Q: What does PBEsol+D3(BJ) give for Mg2Zn8Se2Te5S3 (Pm) (remark: doubtful: it includes the strain energy of another functional's geometry)?
A: The formation energy referenced to the R3m phases of MgZn4SeTe4 and MgZn4SeS4 is 14.33 meV atom⁻¹.